Computed values

| formula | symmetry | case | method | result |
|---|---|---|---|---|
| monoclinic TaW₂Co₂NiB₃ | P2₁/c | species: O2 | r2SCAN meta-GGA | energy liberated on incorporation of O₂ 7.85 eV per molecule; first-step gravimetric O₂ capacity 6.7 % |
| hexagonal WMo₂C₃ | P6̄2m | species: O2 Si SiC | r2SCAN meta-GGA | energy liberated on incorporation of O₂ 6.03 eV per molecule; first-step gravimetric O₂ capacity 10.6 %; driving force (−ΔE) for reaction with solid Si 0.58 eV per Si atom; first-step mass gain due to Si uptake 21.8 %; energy given off on taking up solid SiC 0 eV per formula unit of SiC; first-step gravimetric SiC capacity 0.00 % |
| rhombohedral WB₂ (tungsten diboride) | R3̄m | species: O2 | r2SCAN meta-GGA | energy liberated on incorporation of O₂ 8.02 eV per molecule; first-step gravimetric O₂ capacity 11.7 % |
| orthorhombic YHf₂Re₆ | Cmcm | species: O2 | r2SCAN meta-GGA | energy liberated on incorporation of O₂ 12.33 eV per molecule; first-step gravimetric O₂ capacity 1.5 % |
| orthorhombic Tb₃Pd₃Ga₈ | Immm | species: O2 | r2SCAN meta-GGA | energy liberated on incorporation of O₂ 10.38 eV per molecule; first-step gravimetric O₂ capacity 0.8 % |
| rhombohedral MnCo₄Al₅ | R3̄m | species: O2 | r2SCAN meta-GGA | energy liberated on incorporation of O₂ 10.29 eV per molecule; first-step gravimetric O₂ capacity 5.6 % |
| trigonal Sc₇Al | P3̄m1 | species: O2 | r2SCAN meta-GGA | energy liberated on incorporation of O₂ 13.29 eV per molecule; first-step gravimetric O₂ capacity 4.7 % |
| orthorhombic Ti₁₀Si₃B₁₇ | Cmcm | species: O2 | r2SCAN meta-GGA | energy liberated on incorporation of O₂ 9.01 eV per molecule; first-step gravimetric O₂ capacity 6.4 % |
| rhombohedral LuTa₄Re₃Os₂ | R3̄m | species: O2 | r2SCAN meta-GGA | energy liberated on incorporation of O₂ 11.81 eV per molecule; first-step gravimetric O₂ capacity 0.4 % |
| tetragonal Sc₅Hf₂Ta₃Os₁₀ | I4/mmm | species: O2 | r2SCAN meta-GGA | energy liberated on incorporation of O₂ 11.77 eV per molecule; first-step gravimetric O₂ capacity 0.6 % |